Compound; Theory; Remark; Em of the substitutional Pd–Au vacancy pair along [11̄0] [eV]; Em of the substitutional Pd–Au vacancy pair along [114̄] [eV]
GB diffusion of Pd in fcc Au, Σ9 (221)[11̄0] symmetric tilt boundary; RPBE; the same calculation in r2SCAN missed its lab check; 0.74; 0.74